Calculated properties

| crystal | space group | functional | result | experiment |
|---|---|---|---|---|
| Ba16LaCu7TaTe7O48 | P4/mmm, #123 | r2SCAN+U | calculated density 6.85 g/cm3; formation energy with respect to competing phases 29 meV/atom | - |
| Li3HgZn2In3S9 | Cm, #8 | r2SCAN | calculated density 4.58 g/cm3; formation energy with respect to competing phases 56 meV/atom; atomisation energy per atom 3.26 eV atom⁻¹ | - |
| Pt-In compound Pt3In2 | Pnma, #62 | r2SCAN | calculated density 14.67 g/cm3; formation energy with respect to competing phases 38 meV/atom; atomisation energy per atom 4.91 eV atom⁻¹; N(EF) 0.31 per eV per atom | - |
| Y-Ni-Au-Pb compound Y5Ni2Au3Pb5 | Imm2, #44 | r2SCAN | calculated density 9.78 g/cm3; formation energy with respect to competing phases 5 meV/atom; atomisation energy per atom 4.32 eV atom⁻¹; N(EF) 0.44 per eV per atom | - |
| strontium cadmium sulfide Sr2CdS3 | P2/m, #10 | r2SCAN+rVV10 | calculated density 3.99 g/cm3; formation energy with respect to competing phases 69 meV/atom; atomisation energy per atom 4.25 eV atom⁻¹ | - |
| titanium tantalum sulfide TiTa3S6 | Pmma, #51 | r2SCAN+rVV10 | calculated density 7.32 g/cm3; formation energy with respect to competing phases 24 meV/atom; atomisation energy per atom 6.25 eV atom⁻¹; N(EF) 0.28 per eV per atom | - |
| Rb5Ba3WSb3O16 | P1, #1 | r2SCAN | calculated density 4.96 g/cm3; formation energy with respect to competing phases 25 meV/atom; atomisation energy per atom 4.69 eV atom⁻¹ | - |
| LiHf8Ti16C16S12 | R3m, #160 | r2SCAN | calculated density 6.39 g/cm3; formation energy with respect to competing phases 89 meV/atom; atomisation energy per atom 6.63 eV atom⁻¹; N(EF) 0.40 per eV per atom | - |
| Cs10Ag5MnTa4Te20 | Fddd, #70 | r2SCAN+rVV10 | calculated density 5.42 g/cm3; formation energy with respect to competing phases 35 meV/atom; atomisation energy per atom 3.52 eV atom⁻¹ | - |
| Ta-Pt-Al compound TaPtAl | F-43m, #216 | r2SCAN | calculated density 12.21 g/cm3; formation energy with respect to competing phases 27 meV/atom; atomisation energy per atom 6.50 eV atom⁻¹ | - |
| NbCoNi14Cu14H16 | P4, #75 | r2SCAN | calculated density 8.43 g/cm3; formation energy with respect to competing phases 43 meV/atom; atomisation energy per atom 3.65 eV atom⁻¹; N(EF) 0.34 per eV per atom | - |
| iron tungsten oxide Fe2W3O12 | R-3, #148 | r2SCAN+U | calculated density 4.80 g/cm3; formation energy with respect to competing phases 44 meV/atom | Fe2W3O12 (tetragonal): density = 7150 kg/m³ |
| lead sulfide Pb6S5 | C2/m, #12 | r2SCAN+rVV10 | calculated density 7.76 g/cm3; formation energy with respect to competing phases 100 meV/atom; atomisation energy per atom 3.58 eV atom⁻¹; N(EF) 0.05 per eV per atom | - |
| molybdenum diselenide | P-6m2, #187 | r2SCAN+rVV10 | calculated density 6.22 g/cm3; formation energy with respect to competing phases 25 meV/atom; atomisation energy per atom 4.51 eV atom⁻¹ | MoSe2 (2H, P63/mmc): density = 6.9 g/cm³; MoSe2 (P63/mmc): cohesive energy = 4.55 eV per atom (heats of formation) |
| Sr-åkermanite (Sr2MgSi2O7) | P-421m | r2SCAN+rVV10 | calculated density 3.72 g/cm3; formation energy with respect to competing phases -8 meV/atom; atomisation energy per atom 6.23 eV atom⁻¹ | - |
| magnesium hafnate | R-3, #148 | r2SCAN | calculated density 7.30 g/cm3; formation energy with respect to competing phases 60 meV/atom; atomisation energy per atom 6.76 eV atom⁻¹ | - |
| Heusler MgNi2In | - | r2SCAN | calculated density 7.45 g/cm3; formation energy with respect to competing phases 16 meV/atom; atomisation energy per atom 3.53 eV atom⁻¹; N(EF) 0.56 per eV per atom | - |
| ordered W0.5Mo0.5S2 | Pnma, #62 | r2SCAN | calculated density 5.86 g/cm3; formation energy with respect to competing phases -1 meV/atom; atomisation energy per atom 5.18 eV atom⁻¹ | - |
| MoSn15Ge16Si32 | P-4 | r2SCAN | calculated density 4.26 g/cm3; formation energy with respect to competing phases 155 meV/atom; atomisation energy per atom 4.02 eV atom⁻¹ | - |
| NaLi2TaSi4O12 | C2, #5 | r2SCAN | calculated density 3.83 g/cm3; formation energy with respect to competing phases 34 meV/atom; atomisation energy per atom 6.13 eV atom⁻¹ | - |
| zirconium ruthenium antimonide Zr6RuSb2 | P-62m, #189 | r2SCAN | calculated density 7.56 g/cm3; formation energy with respect to competing phases 7 meV/atom; atomisation energy per atom 5.72 eV atom⁻¹; N(EF) 0.96 per eV per atom | - |
| Y3NbO7 | R-3m | r2SCAN | calculated density 5.46 g/cm3; atomisation energy per atom 7.01 eV atom⁻¹ | - |
| TmPt4In | F-43m | r2SCAN | calculated density 16.40 g/cm3; formation energy with respect to competing phases 123 meV/atom; N(EF) 0.59 per eV per atom | - |
| Bi5Se8 | F-43m | r2SCAN+rVV10 | calculated density 6.48 g/cm3; formation energy with respect to competing phases 113 meV/atom; atomisation energy per atom 2.93 eV atom⁻¹; N(EF) 0.38 per eV per atom | - |